DFT results

gas-phase reaction Mo(N(CH3)2)4 + Si(NH2)4 → Mo(NHSi(NH2)3)(N(CH3)2)3 + HN(CH3)2, second reactant: a molecular model of an amino group; surface modeled: silicon nitride by ωB97M-V//ωB97X-D3(BJ) (remark: not checked against measurements; the new group bends back onto the metal, which a surface may not allow; a ground state's spin is unsure) => reaction enthalpy at 298 K -4.7 kJ/mol, Gibbs energy of reaction at 100 °C and 1 bar -6.1 kJ/mol, Gibbs energy of reaction at 200 °C and 1 bar -6.2 kJ/mol, Gibbs energy of reaction at 300 °C and 1 bar -6.2 kJ/mol, Gibbs energy of reaction at 400 °C and 1 bar -6.1 kJ/mol
gas-phase proton-transfer reaction InF2I + HI → InFI2 + HF by PW6B95-D3(BJ)//ωB97X-D3(BJ) => reaction enthalpy at 298 K -88.2 kJ/mol